DFT results

r²SCAN gives an In atom (bonded to 5 O; to 6 O without the defect; 3.68 Å from the defect) at an O vacancy holding one H (charge -1; as H on metal; the missing O was bonded to 2 In and 2 Zn; nearest metals Zn at 1.9 Å, In at 2.0 Å, In at 2.5 Å, Zn at 2.8 Å and In at 3.5 Å) in amorphous phase of InGaZnO4 (270 K/ps quench) (remark: such values missed their lab check, which had only other elements; a learned potential made the glass; metals trap two of the electrons, and in HSE06 such forms are almost never as stable as charge +1; includes a lasting rearrangement of the glass; the sign means little, as η is near 1) a ¹¹⁵In nuclear quadrupole coupling constant (C_Q) of 204 MHz and an EFG tensor asymmetry of 0.93. HSE06 on r2SCAN geometries gives an In atom (bonded to 6 O; to 5 O without the defect; 2.61 Å from the defect) at interstitial H (charge -1; as a hydroxyl; nearest metals In at 2.6 Å, In at 2.7 Å, In at 3.0 Å, In at 3.1 Å and In at 3.2 Å) in amorphous In2O3 (remark: such values missed their lab check, which had only other elements; a learned potential made the glass; it may ionize in a larger cell; metals trap two of the electrons, and in HSE06 such forms are almost never as stable as charge +1; includes a lasting rearrangement of the glass) a ¹¹⁵In nuclear quadrupole coupling constant (C_Q) of 129 MHz. r²SCAN predicts that an In atom (bonded to 5 O and 1 H; to 6 O without the defect; 2.33 Å from the defect) at an O vacancy holding one H (charge +1; as H on metal; the missing O was bonded to 2 In and 2 Zn; nearest metals Zn at 1.7 Å, In at 2.5 Å, In at 2.7 Å, Zn at 2.8 Å and Ga at 3.1 Å) in amorphous phase of In-Ga-Zn-O with 5:1:3 cation stoichiometry (remark: such values missed their lab check, which had only other elements; a learned potential made the glass; includes a lasting rearrangement of the glass; the sign means little, as η is near 1) has a ¹¹⁵In nuclear quadrupole coupling constant (C_Q) of 215 MHz and an EFG tensor asymmetry of 0.98. LAK on r2SCAN geometries predicts that an In atom (bonded to 5 O; 2.59 Å from the defect) at interstitial H (charge -1; as a hydroxyl; nearest metals Ga at 2.4 Å, In at 2.6 Å, In at 2.7 Å, In at 2.8 Å and In at 3.2 Å) in amorphous phase of In-Ga-Zn-O with 4:1:1 cation stoichiometry (remark: such values missed their lab check, which had only other elements; a learned potential made the glass; metals trap two of the electrons, and in HSE06 such forms are almost never as stable as charge +1; includes a lasting rearrangement of the glass) has a ¹¹⁵In nuclear quadrupole coupling constant (C_Q) of 280 MHz. r²SCAN predicts that an In atom (bonded to 6 O and 1 H; to 6 O without the defect; 2.32 Å from the defect) at interstitial H (charge -1; as H on metal; nearest metals Ga at 1.5 Å, In at 2.3 Å, In at 2.9 Å, In at 3.1 Å and In at 3.3 Å) in amorphous phase of In-Ga-Zn-O with 2:1:1 cation stoichiometry (remark: such values missed their lab check, which had only other elements; a learned potential made the glass; usually not the lowest form at this charge; includes a lasting rearrangement of the glass) has a ¹¹⁵In nuclear quadrupole coupling constant (C_Q) of 168 MHz and an EFG tensor asymmetry of 0.79.